Computed values

monoclinic In<sub>2</sub>Ge<sub>2</sub>S<sub>7</sub> (space group C2/m)
functional: GGA-PBEsol
mean distance from the S site to its first shell of neighbours: 2.226 Å

Ca4BiS2I (space group I4/mmm)
functional: TPSSh
volume: 28.9 Å³/atom